Computed values

reaction Ru(C6H6)(chd)* → Ru(C6H6)* + chd* on Ru(0001) precovered with 5.0 O per nm², 1.59 nm² cell, chd: 1,3-cyclohexadiene by harmonic transition-state theory on optB88-vdW//rev-vdW-DF2 (remark: the same calculation in rev-vdW-DF2 missed its lab check on clean surfaces' barriers; the path may rise further; only an estimate, as no saddle converged; may be too fast, as any rise to the separated fragments isn't counted) => log10 of the forward rate constant in s⁻¹ (200 °C) 0.8, log10 of the forward rate constant in s⁻¹ (300 °C) 2.7, log10 of the forward rate constant in s⁻¹ (400 °C) 4.1